Calculated properties

the entrance-channel complex of the gas-phase AlH(CH$_{3}$)$_{2}$ + CH$_{3}$SH → Al(CH$_{3}$S)(CH$_{3}$)$_{2}$ + H$_{2}$ protolysis (spin singlet) was studied in PW6B95-D3(BJ)//ωB97X-D3(BJ) (remark: not checked against measurements), where its enthalpy change from the free reactants at 298 K equals -62.4 kJ/mol.
the reactant complex of the gas-phase protolysis Mo(CH3O)Cl4 + CH3OH → Mo(CH3O)2Cl3 + HCl (doublet) was studied in ωB97M-V//ωB97X-D3(BJ) (remark: not checked against measurements), where its enthalpy change from the free reactants at 298 K equals -84.6 kJ/mol.
Within PW6B95-D3(BJ)//ωB97X-D3(BJ), the pre-reaction complex of the gas-phase ligand exchange ScBr$_{3}$ + BCl$_{3}$ → ScBr$_{2}$Cl + BBrCl$_{2}$ (spin singlet) (remark: not checked against measurements) is found to have an enthalpy change from the free reactants at 298 K of -53.9 kJ/mol.
Within PW6B95-D3(BJ)//ωB97X-D3(BJ), the reactant complex for gas-phase abstraction from InCl$_{3}$ by GeH$_{3}$ to give InCl$_{2}$ and GeH$_{3}$Cl (S = 1/2) (remark: not checked against measurements) is found to have an enthalpy change from the free reactants at 298 K of -47.4 kJ/mol.
a ligand-exchange intermediate for IrHF$_{5}$(g) + AlH$_{3}$(g) → IrH$_{2}$F$_{4}$(g) + AlH$_{2}$F(g) (quartet state, no reacting bonds besides the old Ir-F and the new Al-F) was studied in r2SCAN-D4//ωB97X-D3(BJ) (remark: not checked against measurements; strong spin-orbit coupling is left out), where its enthalpy change from the free reactants at 298 K equals -230.9 kJ/mol.
Within PW6B95-D3(BJ)//ωB97X-D3(BJ), the product complex of the gas-phase reaction MoH2Cp2 + Si(NH2)4 → MoH2(NH2)Cp + Si(NH2)3(cyclo[CHCHCHCHCH]) (singlet; second reactant: a molecular model of an amino group; surface modeled: silicon nitride) (remark: not checked against measurements) is found to have an enthalpy change from the free reactants at 298 K of 181.4 kJ/mol.
Within r2SCAN-D4//ωB97X-D3(BJ), the product complex of the gas-phase protolysis Rh(MeCp)(chd) + CH3CH2OH → Rh(CH3CH2O)(chd) + MeCpH (singlet; MeCpH: 1-methylcyclopentadiene, chd: 1,3-cyclohexadiene) (remark: not checked against measurements) is found to have an enthalpy change from the free reactants at 298 K of 65.8 kJ/mol.
the reactant complex of the gas-phase oxidative addition RuCl2(CO)2 + CH3OH → RuH(CH3O)Cl2(CO)2 (singlet) was studied in ωB97M-V//ωB97X-D3(BJ) (remark: not checked against measurements), where its enthalpy change from the free reactants at 298 K equals -126.6 kJ/mol.